First-principles data

1. Fe1 Si1 Zr1 [Pnma, No. 62]: r2SCAN modulus of elasticity in shear 98 GPa, elastic modulus 241 GPa
2. Sn2VO4F [P21/c]: r2SCAN+rVV10 mean atomic volume 13.3 Å3/atom